orthorhombic magnesium selenate in Cmcm, point defect N_O, Wyckoff position 8g (0.25, 0.47, 0.25)
functional: r²SCAN with HSE06 band edges
remark: further charges may be stable
E_ZPL (hole capture, initial charge -1): 2.92 eV
relaxation energy for hole capture in charge state -1: 1.15 eV
⟨ħω⟩ (h⁺ capture, initial q = -1): 71 meV
Huang–Rhys factor (lower bound) for hole capture in the -1 charge state: 16.3
ΔEb (classical, nonradiative hole capture, q = -1): 0.68 eV
luminescence band maximum for radiative capture of a hole by the defect with charge -1: 1.76 eV

hexagonal scandium monotelluride in P63/mmc, Sc diffusion via vacancies, path: the easiest
functional: r²SCAN on a learned potential's paths
migration barrier: 1.51 eV